Simulation summary

hexagonal IrZn2Ge [#194] / r²SCAN+rVV10 / DOS near EF (about ±0.2 eV) 0.183 states/eV per atom
monoclinic Sn2Si3C3 [#6] / hybrid DFT (HSE06) / DOS near EF (about ±0.2 eV) 0.160 states/eV per atom / Voigt–Reuss–Hill shear modulus 66.83 GPa / isotropic Young's modulus in the Voigt–Reuss–Hill (VRH) scheme 164.0 GPa / Poisson's ratio (Voigt–Reuss–Hill average) 0.227 / speed of sound (longitudinal, polycrystalline) 6.168 km s⁻¹ / transverse acoustic velocity vT in polycrystalline form 3.666 km s⁻¹
orthorhombic TiAu5 [#65] / HSEsol / DOS near EF (about ±0.2 eV) 0.337 states/eV per atom / spin polarization near EF 7.08 % / largest local spin magnetic moment μ_spin 0.918 Bohr magnetons
tetragonal Ti3Pt4 [#139] / DFT (PBEsol) / DOS near EF (about ±0.2 eV) 0.800 states/eV per atom